{"compound": "YScPdPt", "space_group": "Amm2, no. 38", "method": "DFT (r2SCAN)", "real permittivity ε′ at 633 nm": -0.95, "ε″(633 nm)": 16}
{"compound": "La₂AgAl₂", "space_group": "C2/m, no. 12", "method": "DFT (r2SCAN)", "real permittivity ε′ at 633 nm": -3.9, "ε″(633 nm)": 21}
{"compound": "Zr₅Ge₃O", "space_group": "P6₃/mcm, no. 193", "method": "DFT (r2SCAN)", "real permittivity ε′ at 633 nm": 6.5, "ε″(633 nm)": 17}
{"compound": "V₄GeC₂Sb", "space_group": "P6̄m2, no. 187", "method": "DFT (r2SCAN)", "real permittivity ε′ at 633 nm": -2.0, "ε″(633 nm)": 18}
{"compound": "La6CoIr2Pt", "space_group": "R3", "method": "DFT (r2SCAN)", "real permittivity ε′ at 633 nm": 0.38, "ε″(633 nm)": 16}
{"compound": "TaNi₄Ag", "space_group": "F4̄3m, no. 216", "method": "DFT (r2SCAN)", "real permittivity ε′ at 633 nm": -7.8, "ε″(633 nm)": 22}
{"compound": "MgSnBi₂", "space_group": "I4̄2d, no. 122", "method": "r²SCAN+rVV10", "real permittivity ε′ at 633 nm": 8.7, "ε″(633 nm)": 8.9}
{"compound": "La₂Cu₃ZnGa₄", "space_group": "P4̄m2, no. 115", "method": "DFT (r2SCAN)", "real permittivity ε′ at 633 nm": -3.1, "ε″(633 nm)": 14}
{"compound": "ThReBr", "space_group": "P3̄m1, no. 164", "method": "r²SCAN+rVV10", "real permittivity ε′ at 633 nm": 9.7, "ε″(633 nm)": 9.5}
{"compound": "SrAu₂Zn", "space_group": "Pnma, no. 62", "method": "DFT (r2SCAN)", "real permittivity ε′ at 633 nm": -4.3, "ε″(633 nm)": 14}
{"compound": "La₅IrAu₂", "space_group": "Pbam, no. 55", "method": "DFT (r2SCAN)", "real permittivity ε′ at 633 nm": -8.1, "ε″(633 nm)": 15}
{"compound": "CaYNi₄In₂", "space_group": "Pmm2, no. 25", "method": "DFT (r2SCAN)", "real permittivity ε′ at 633 nm": -5.9, "ε″(633 nm)": 19}
{"compound": "SrIr2", "space_group": "Fd-3m", "method": "DFT (r2SCAN)", "real permittivity ε′ at 633 nm": -14, "ε″(633 nm)": 37}
{"compound": "TaPt₉Cu₂", "space_group": "P4/mmm, no. 123", "method": "DFT (r2SCAN)", "real permittivity ε′ at 633 nm": -8.0, "ε″(633 nm)": 39}
{"compound": "AgPdSe₂", "space_group": "R3m, no. 160", "method": "DFT (r2SCAN)", "real permittivity ε′ at 633 nm": -0.13, "ε″(633 nm)": 13}
{"compound": "Hf₃Mo₃AsP₂", "space_group": "P6̄2m, no. 189", "method": "DFT (r2SCAN)", "real permittivity ε′ at 633 nm": 23, "ε″(633 nm)": 23}
{"compound": "zinc tin arsenide", "space_group": "R3m, no. 160", "method": "r²SCAN+rVV10", "real permittivity ε′ at 633 nm": 12, "ε″(633 nm)": 8.1}
{"compound": "Ca₂YPt₇P₃", "space_group": "I4̄m2, no. 119", "method": "DFT (r2SCAN)", "real permittivity ε′ at 633 nm": 0.57, "ε″(633 nm)": 20}
{"compound": "SrZnP2", "space_group": "Pnma", "method": "DFT (r2SCAN)", "real permittivity ε′ at 633 nm": 11, "ε″(633 nm)": 3.4}
{"compound": "Y₂Zn₃", "space_group": "Immm, no. 71", "method": "DFT (r2SCAN)", "real permittivity ε′ at 633 nm": -12, "ε″(633 nm)": 13}
{"compound": "Ba2Sr3Al5Ge", "space_group": "P-6m2", "method": "DFT (r2SCAN)", "real permittivity ε′ at 633 nm": 1.9, "ε″(633 nm)": 20}
{"compound": "LaCu2GaSi", "space_group": "P4/nmm", "method": "DFT (r2SCAN)", "real permittivity ε′ at 633 nm": -0.98, "ε″(633 nm)": 15}
{"compound": "Mg₆Rh₅Ga", "space_group": "Immm, no. 71", "method": "DFT (r2SCAN)", "real permittivity ε′ at 633 nm": -12, "ε″(633 nm)": 19}
{"compound": "Pt₂Al", "space_group": "Pnma, no. 62", "method": "DFT (r2SCAN)", "real permittivity ε′ at 633 nm": -4.0, "ε″(633 nm)": 23}